Computed values

compound	system	theory	remark	lowest segregation energy relative to the same kind of site in bulk CuAl2 (negative if bound) [eV]
Cl substituting for Cu at the (101)[010] symmetric tilt grain boundary in θ-CuAl2	1.08 solute atoms per nm²	PBEsol	not checked against measurements; a lower structure of the clean boundary exists	-1.01